Calculated properties

According to r2SCAN meta-GGA, Ba1 Ca2 Mo1 O6 (R-3) has a Ba 5p orbital occupancy per atom of 5.9, an occupied Ba 5p band center relative to the valence band maximum of -10.43 eV, a Mo 4d orbital occupancy per atom of 3.3, an occupied Mo 4d band center relative to the valence band maximum of -3.65 eV, an O 2p orbital occupancy per atom of 5.1 and an occupied O 2p band center relative to the valence band maximum of -1.51 eV.

At the r2SCAN meta-GGA level, Cu4Ge (Imma) shows a Cu 3d orbital occupancy per atom of 9.8, a mean energy of the filled copper 3d states measured from the Fermi level of -3.27 eV, a Ge 4s orbital occupancy per atom of 1.6, a mean energy of the filled germanium 4s states measured from the Fermi level of -9.10 eV, a Ge 4p orbital occupancy per atom of 3.4 and a mean energy of the filled germanium 4p states measured from the Fermi level of -4.22 eV.

According to r2SCAN meta-GGA, Ta3N5 (Cmcm) has a Ta 5d orbital occupancy per atom of 2.5, an occupied Ta 5d band center relative to the valence band maximum of -4.04 eV, a N 2p orbital occupancy per atom of 4.2 and an occupied N 2p band center relative to the valence band maximum of -3.05 eV.

According to r2SCAN meta-GGA, ZrPtGa (P-62c) has a Zr 4d orbital occupancy per atom of 2.9, a mean energy of the filled zirconium 4d states measured from the Fermi level of -2.74 eV, a Pt 5d orbital occupancy per atom of 8.8, a mean energy of the filled platinum 5d states measured from the Fermi level of -4.18 eV, a Ga 4s orbital occupancy per atom of 1.2 and a mean energy of the filled gallium 4s states measured from the Fermi level of -7.07 eV.

According to r2SCAN meta-GGA, As1 In1 O6 Zn2 (C2/c) has a Zn 3d orbital occupancy per atom of 9.9, an occupied Zn 3d band center relative to the valence band maximum of -4.21 eV, an In 5s orbital occupancy per atom of 0.5, an occupied In 5s band center relative to the valence band maximum of -5.14 eV, an In 5p orbital occupancy per atom of 0.7 and an occupied In 5p band center relative to the valence band maximum of -3.61 eV.

At the r2SCAN meta-GGA level, Eu1 Hf1 O12 S3 (R3c) shows a Eu 5d orbital occupancy per atom of 0.7, an occupied Eu 5d band center relative to the valence band maximum of -8.53 eV, a Eu 4f orbital occupancy per atom of 7.0, an occupied Eu 4f band center relative to the valence band maximum of -0.06 eV, a Hf 5d orbital occupancy per atom of 1.3 and an occupied Hf 5d band center relative to the valence band maximum of -8.10 eV.

According to r2SCAN meta-GGA, ScPtZn4 (Pmma) has a Sc 3d orbital occupancy per atom of 2.1, a mean energy of the filled scandium 3d states measured from the Fermi level of -1.88 eV, a Pt 5d orbital occupancy per atom of 9.3, a mean energy of the filled platinum 5d states measured from the Fermi level of -3.81 eV, a Zn 3d orbital occupancy per atom of 10 and a mean energy of the filled zinc 3d states measured from the Fermi level of -7.45 eV.

At the r2SCAN meta-GGA level, Ce5 F1 N4 (C2/m) shows a F 2p orbital occupancy per atom of 5.4 and a mean energy of the filled fluorine 2p states measured from the Fermi level of -8.69 eV.

According to r2SCAN+rVV10, Ba2 Bi2 O1 Zn2 (P63/mmc) has a Bi 6p orbital occupancy per atom of 4.6, an occupied Bi 6p band center relative to the valence band maximum of -1.99 eV, an O 2p orbital occupancy per atom of 5.3 and an occupied O 2p band center relative to the valence band maximum of -3.50 eV.

At the r2SCAN+rVV10 level, In2SnBi (P4mm) shows an In 5s orbital occupancy per atom of 1.4, a mean energy of the filled indium 5s states measured from the Fermi level of -4.45 eV, an In 5p orbital occupancy per atom of 1.7, a mean energy of the filled indium 5p states measured from the Fermi level of -3.83 eV, a Sn 5s orbital occupancy per atom of 1.7 and a mean energy of the filled tin 5s states measured from the Fermi level of -6.47 eV.

At the r2SCAN+rVV10 level, Cu1 Na2 Rb1 S2 (I4/mmm) shows a Rb 4p orbital occupancy per atom of 6.0, an occupied Rb 4p band center relative to the valence band maximum of -11.36 eV, a Cu 3d orbital occupancy per atom of 9.7, an occupied Cu 3d band center relative to the valence band maximum of -1.54 eV, a S 3p orbital occupancy per atom of 5.3 and an occupied S 3p band center relative to the valence band maximum of -1.90 eV.

According to r2SCAN+rVV10, Au1 Cs4 F1 S1 (I4mm) has a Cs 5p orbital occupancy per atom of 5.9, an occupied Cs 5p band center relative to the valence band maximum of -8.53 eV, an Au 5d orbital occupancy per atom of 10, an occupied Au 5d band center relative to the valence band maximum of -2.53 eV, a S 3p orbital occupancy per atom of 5.4 and an occupied S 3p band center relative to the valence band maximum of -0.18 eV.